Simulation summary

Task: estimate the DFT-r2SCAN result for a (100)-oriented surface of CdHg<sub>2</sub>SeTe<sub>2</sub> (space group No. 44) (11.3 Å thick).
Answer: average nearest-neighbour interatomic distance 2.722 Å, slab thickness between the outermost nuclei 9.730 Å and minimum interatomic distance 2.593 Å

Q: What does DFT-r2SCAN give for a (11-20)-oriented surface of CoRhF<sub>6</sub> (space group No. 148) (9.9 Å thick)?
A: The average nearest-neighbour interatomic distance is 1.892 Å, the slab thickness between the outermost nuclei is 10.35 Å and the minimum interatomic distance is 1.723 Å.

Task: estimate the DFT-r2SCAN result for the (100) surface of PtB (space group I4/mmm) (9.5 Å film).
Answer: average nearest-neighbour interatomic distance 1.910 Å, slab thickness between the outermost nuclei 7.530 Å and minimum interatomic distance 1.670 Å

Q: What does DFT-r2SCAN give for a (11-20)-oriented surface of Cr<sub>2</sub>MoVN<sub>4</sub> (space group No. 187) (6.9 Å thick) (remark: doubtful)?
A: The average nearest-neighbour interatomic distance is 2.001 Å, the slab thickness between the outermost nuclei is 5.818 Å and the minimum interatomic distance is 1.885 Å.